{"formula": "monoclinic gallium(III) oxide", "case": "C_O center, lowest-energy structure taken separately for each charge", "xc": "r2SCAN meta-GGA", "remark": "not checked against measurements", "E(0/-1) - E_VBM [eV]": 2.60, "d(E_T − E_V)/dp, 0/-1 level [meV/GPa]": 2, "pressure coefficient of E_C − ε(0/-1) [meV/GPa]": 43}
{"formula": "monoclinic ZrO2", "sg": "P21/c", "case": "Ce on Zr's site", "xc": "DD-RSH-CAM", "remark": "less sure for a partly filled d or f shell; not checked against measurements", "E(0/-1) - E_VBM [eV]": 4.33, "E_CBM - E(0/-1) [eV]": 1.96}
{"formula": "triclinic Ge4Se3S", "sg": "P-1", "case": "B_i center, alloy with an ordered atomic arrangement", "xc": "r2SCAN+rVV10 with HSE06 band edges", "remark": "a lower state may be missing; a charge may not be stable", "E(+3/+1) - E_VBM [eV]": 0.28, "E_CBM - E(+3/+1) [eV]": 1.18, "E(-1/-2) - E_VBM [eV]": 0.86, "E_CBM - E(-1/-2) [eV]": 0.60, "E(-2/-3) - E_VBM [eV]": 1.05, "E_CBM - E(-2/-3) [eV]": 0.40}
{"formula": "substitutional Ge on the Se site in freestanding 2H-WSe2 monolayer", "xc": "dielectric-dependent range-separated hybrid r2SCAN", "remark": "such values missed their lab check", "E(+1/0) - E_VBM [eV]": 0.18, "E_CBM - E(+1/0) [eV]": 2.40, "vacuum-referenced (+1/0) charge transition level [eV]": -5.59, "E(0/-1) - E_VBM [eV]": 1.14, "E_CBM - E(0/-1) [eV]": 1.44, "vacuum-referenced (0/-1) charge transition level [eV]": -4.63}
{"formula": "pair of substitutional N atoms on adjacent top and bottom S sites in freestanding monolayer 2H-MoS2", "xc": "rev-vdW-DF2", "remark": "such values missed their lab check", "E(0/-1) - E_VBM [eV]": 1.42, "E_CBM - E(0/-1) [eV]": 0.31, "vacuum-referenced (0/-1) charge transition level [eV]": -4.74, "E(-1/-2) - E_VBM [eV]": 1.80, "E_CBM - E(-1/-2) [eV]": -0.07, "vacuum-referenced (-1/-2) charge transition level [eV]": -4.36}
{"formula": "zinc-blende AlAs", "sg": "F-43m", "case": "interstitial Ni", "xc": "DD-RSH-CAM", "remark": "a lower state may be missing; less sure for a partly filled d or f shell; this method missed its lab check", "E(+2/+1) - E_VBM [eV]": 0.62, "E_CBM - E(+2/+1) [eV]": 1.61}
{"formula": "cubic indium arsenide", "sg": "F-43m", "case": "Fe_In center", "xc": "HSE06 hybrid DFT", "remark": "spin-orbit coupling matters here, and is left out; less sure for a partly filled d or f shell; this method missed its lab check", "E(0/-1) - E_VBM [eV]": 0.29, "E_CBM - E(0/-1) [eV]": 0.13}
{"formula": "anatase titanium dioxide", "sg": "I4_1/amd", "case": "Be_Ti center", "xc": "HSE06 hybrid DFT", "remark": "the host's gap is unsure", "E(+4/+1) - E_VBM [eV]": 1.31, "E_CBM - E(+4/+1) [eV]": 2.37}